AlB2-type NbB$_{2}$ [P6/mmm]; LAK; volume: 9.5 Å³/atom
T2-MgAl$_{2}$C$_{2}$, (11$\bar{2}$0) in-plane biaxial strain of -0.8%; GLLB-SC; computed smallest direct gap: 4.330 eV
LaYRu$_{4}$Sb$_{4}$ (lanthanum yttrium ruthenium antimonide) [C2/m]; MS2 (remark: doubtful: it includes the strain energy of another functional's geometry); formation energy: -0.52 eV/atom
CdI2-type PtSe$_{2}$, (0001) in-plane biaxial strain of +0.8%; optB88-vdW (remark: doubtful: it relaxed to a cell whose proportions differ from the given one's by over 8%); density of states within about 0.2 eV of the Fermi level: 0.183 states/eV per atom; mean Fermi velocity: 3.634 10⁵ m/s; energy relative to the unstrained cell: 1.531 meV/atom; mean in-plane stress, positive in tension: 1.209 GPa
PbSiBi$_{2}$ [R3m]; PBE+D3 (remark: doubtful: it includes the strain energy of another functional's geometry); formation energy: 0.38 eV/atom
Ba-Sr-Hg-Bi compound BaSrHgBi$_{2}$ [P3m1]; PET-OMAD-S (machine-learned potential); elastic constant C44: 20.25 GPa
Ir-Cu-Al compound IrCuAl$_{6}$ [P$\bar{6}$m2], at 5 GPa; WC; density of states within about 0.2 eV of the Fermi level: 0.319 states/eV per atom
InAlP$_{2}$ (indium aluminum phosphide) [P3m1], uniaxial strain ε = +2% along [1$\bar{1}$00]; SevenNet-l3i5 (machine-learned potential); volume: 23.7 Å³/atom
KLiSe (potassium lithium selenide) [P4/nmm], uniaxial strain ε = +0.8% along [100]; PBEsol; static dielectric constant: 8.4
Ta$_{4}$WNbC$_{6}$ (tantalum tungsten niobium carbide) [P3m1]; PBEsol (remark: doubtful: it includes the strain energy of another functional's geometry); formation energy: -0.50 eV/atom
Fe2CuAl [Pmmm]; MACE-MPA-0 (machine-learned potential); shear modulus (Hill average): 57.56 GPa; Young's modulus (Hill average): 152.2 GPa; Poisson's ratio (Hill average): 0.322; longitudinal speed of sound in a polycrystal: 5.640 km/s; transverse speed of sound in a polycrystal: 2.889 km/s; elastic Debye temperature: 418.8 K
TiIrO$_{4}$ (titanium iridium oxide) [Cmmm], uniaxial strain ε = +2% along [001]; MACE-MPA-0 (machine-learned potential); lowest optical phonon at the zone centre (negative if imaginary): -188.2 cm⁻¹
fcc ScH$_{2}$; r2SCAN; bulk modulus: 102 GPa [measured: bulk modulus = 114 GPa]
Hf$_{3}$Nb$_{3}$CrN$_{7}$ (hafnium niobium chromium nitride) [Cm], (010) in-plane biaxial strain of +1.5%; LDA; density of states within about 0.4 eV of the Fermi level: 0.358 states/eV per atom; energy relative to the unstrained cell: 7.391 meV/atom; mean in-plane stress, positive in tension: 7.455 GPa
Sn$_{2}$N (tin nitride) [I4$_{1}$/amd]; MACE-MPA-0 (machine-learned potential) (remark: doubtful: it relaxed to a cell whose proportions differ from the given one's by over 8%); lowest optical phonon at the zone centre (negative if imaginary): -292.6 cm⁻¹
CsCl-type AuLu; PBEsol (remark: doubtful); density: 14.79 g/cm³